DFT results

Q: What does MACE-MPA-0 (machine-learned potential) give for Cs₃O₄RbRh (space group Cm)?
A: The bulk modulus is 22 GPa.

Task: estimate the r²SCAN result for neutral interstitial Li in Li₂Na₂O₄Zr (space group C2/m) (supercell size: 27 atoms).
Answer: largest spin moment on one atom 0.042 μB

Task: estimate the r²SCAN result for a neutral Zn monovacancy in Ga₂Sr₂Zn (space group C2/m) (supercell size: 30 atoms).
Answer: density of states within about 0.4 eV of the Fermi level 0.584 states/eV per atom

Task: estimate the SCAN+rVV10 result for ordered W₀.₅Mo₀.₅Se₀.₁₂₅S₀.₁₂₅Te₁.₇₅ (space group P1).
Answer: calculated band gap 0.8 eV

Task: estimate the HSE06@PBE result for O₃W (space group P4̄2₁m).
Answer: calculated widest gap near the Fermi level 2.783 eV and calculated gap between filled and empty levels 2.783 eV
In the lab, O3W (monoclinic, P21/c) shows a band gap of 2.8 eV.

Task: estimate the GGA-PBEsol result for Hg substituting for In (site 2 of 3) in Y2FeIn8 (space group Cmmm) (1 in 24) (remark: doubtful).
Answer: lattice constant a 6.395 Å, lattice constant b 6.406 Å, lattice constant c 12.03 Å, mean distance from the doped site to its 12 nearest neighbours 3.200 Å and change in volume per atom 0.373 %

Q: What does HSE give for the (100) surface of Nb2Au (space group P4/nmm) (8.4 Å film) (remark: doubtful: it includes the strain energy of another functional's geometry)?
A: The surface energy is 2.2 J/m².

Q: What does HSE give for a neutral O monovacancy (site 1 of 4) in ClLuO₄W (space group P1̄) (pure-element reservoirs, 28-atom supercell) (remark: doubtful: it includes the strain energy of another functional's geometry)?
A: The defect formation energy is 5.3 eV.

Task: estimate the r²SCAN result for the CuRh₃(101̄0) surface (space group R3̄m) (7.7 Å slab).
Answer: mean distance to the nearest neighbour 2.562 Å, distance between the film's outermost nuclei 6.854 Å and shortest distance between two atoms 2.475 Å

Task: estimate the PET-OMat-S (machine-learned potential) result for ordered Ba₀.₅Sr₀.₅IrRh₂In₄ (space group P2/m).
Answer: shear modulus (Hill average) 33.61 GPa, Young's modulus (Hill average) 86.39 GPa, highest zone-centre vibration of the computed cell 190.1 cm⁻¹, energy of mixing from BaIrRh2In4 and SrIrRh2In4 in the R-3m structure 1.228 meV/atom, Poisson's ratio (Hill average) 0.285 and longitudinal speed of sound in a polycrystal 3.542 km/s

Q: What does r²SCAN give for AgCu₅ (space group P4/mmm)?
A: The bulk modulus is 147 GPa.

Task: estimate the HSE result for Gd₂Te₃ (space group Pnma).
Answer: largest spin moment on one atom 6.896 μB